Simulation summary

Crystal; System; Method; Remark; Adsorption energy of the reactant in the initial state, negative when bound [eV]
α-cristobalite SiO2(101) with 4.9 single silanols per nm²; "etch step (*CH2)2(*O)SiF + H(g) → (*CH2)(*O)SiHF + *CH2• (H• breaking the Si-C back bond, from the Si side; CH2 in place of two of the site's O neighbours), 1.63 nm² cell"; RPBE//r2SCAN+rVV10; not checked against measurements; 0.05